Simulation summary

Q: What does r²SCAN give for LiTiCu2 in P4/nmm?
A: The highest magnetic moment on any atom is 0.40 μB, the saturation magnetic polarisation Js is 0.00 T, the absolute spin polarisation at the Fermi level is 0.0 % and the magnetic energy difference ΔE = E_other − EFM (lowest-energy other order) is -1 meV per magnetic atom.

Q: What does HSE06 give for monoclinic Bi2FO6Re in Cc?
A: The calculated bandgap is 3.41 eV.

Task: estimate the r²SCAN result for cubic F6Mn2Tl in Fm-3m.
Answer: magnetic moment 1.00 μB/atom

Task: estimate the r²SCAN+D3 result for tetragonal LiLuO2 in I41/amd.
Answer: magnetic moment 0.00 μB/atom

Task: estimate the r²SCAN+rVV10 result for tetragonal AgBiCs2I6 in I4/m.
Answer: magnetic moment 0.00 μB/atom

Q: What does r²SCAN+rVV10 give for tetragonal FeNiP in P4/nmm?
A: The calculated bandgap is 0.00 eV.

Q: What does r²SCAN+rVV10 give for tetragonal AlCuF6K in P-421m?
A: The E_form is -3.04 eV/atom.

Q: What does r²SCAN give for hexagonal Mo2CH in P63/mmc (no spin)?
A: The modulus of rigidity is 142 GPa and the elastic modulus (E) is 367 GPa.

Task: estimate the r²SCANh result for NiAs-type CrSb in P63/mmc.
Answer: magnetic moment 0.00 μB/atom

Task: estimate the PBE result for hexagonal C5MoV4 in P-6m2.
Answer: atomic volume 9.4 Å³ per atom

Task: estimate the r²SCAN+rVV10 result for monoclinic Br6GdNa3 in P21/c.
Answer: atomic volume 28.9 Å³ per atom

Task: estimate the r²SCAN+rVV10 result for monoclinic AuBrI2 in C2/m.
Answer: E_form -0.01 eV/atom